DFT results

| formula | case | theory | remark | infrared intensity (per cell, field normal to the surface) [km/mol] |
|---|---|---|---|---|
| α-cristobalite SiO2(101) surface with 4.9 single silanol groups per nm² | band of the bend of OH bonded to Si (mixed with the Si-O stretch of OH bonded to Si; motion of the slab's own bonds; one mode per cell) at the reacting site before the step O-H* + Hf(MeCp)2Me(OMe) → O-Hf(MeCp)Me(OMe)* + MeCpH, computational cell 1.6 nm² in area | r2SCAN+rVV10 | not checked against measurements | 2.2 |